Simulation summary

Crystal; System; Functional; Remark; Ni 2p3/2 binding energy (referenced to the Fermi level, calibrated to one measured line) [eV]
bare, unpassivated NiSi(010) (space group No. 62, Pnma setting, b shortest); "surface Ni atom (bonded to 3 Si, and to Si of the adsorbate; 0.1 Å below the adsorbate-free surface's top heavy atom) beside intact adsorbed SiH2, coverage 0.89 × 10¹⁴ cm⁻²"; PBEsol ΔSCF on r2SCAN+rVV10 geometries; "its lab check passed, but had no case like this; the thin slab distorts; the surface is metastable, as it has a lower form; its calibration, in a metal, may not carry over; at best metastable, as a reacted form is lower; a bond of the surface opens"; 853.00